First-principles data

Formula  Case  Theory  Remark  Dissociation constant (pKa, 25 °C)
equilibrium between [Au(C2H7NO)(H2O)3]³⁺ and [Au(C2H6NO)(H2O)2]²⁺ + H2O + H⁺ in water  ligand, in any protonation state: ethanolamine  PBE0-D3(BJ)/SMD//B3LYP-D4 with 12 explicit outer waters  the same calculation in ωB97M-V/SMD missed its lab check; the method's mean absolute error on like measurements is 2.2 log units  -6.4
H⁺ release from aqueous [Sr(C4H5O6)(H2O)7]⁺ with elimination of H2O to form dissolved [Sr(C4H4O6)(H2O)6]  ligand, in any protonation state: L-tartrate  PBE0-D3(BJ)/SMD//B3LYP-D4 with 12 explicit outer waters  the same calculation in ωB97M-V/SMD missed its lab check; the method's mean absolute error on like measurements is 2.2 log units  3.0
the aqueous equilibrium [Zr(C6H6O7)(H2O)5]²⁺ ⇌ [Zr(C6H5O7)(H2O)5]⁺ + H⁺  ligand, in any protonation state: citrate  r2SCAN-D4/SMD//B3LYP-D4 with no outer waters and a literature proton hydration energy  the same calculation in ωB97M-V/SMD missed its lab check; the method's mean absolute error on like measurements is 4.0 log units  -3.4
aqueous-phase deprotonation reaction [Co(NO3)(H2O)5]²⁺ → [Co(NO3)(OH)(H2O)4]⁺ + H⁺  ligand, in any protonation state: nitrate  DLPNO-CCSD(T)/CBS//B3LYP-D4 plus ωB97M-V/SMD solvation with no outer waters and a literature proton hydration energy  the same calculation in ωB97M-V/SMD missed its lab check; the method's mean absolute error on like measurements is 4.4 log units; a closed shell was kept, though an open one is lower  -3.6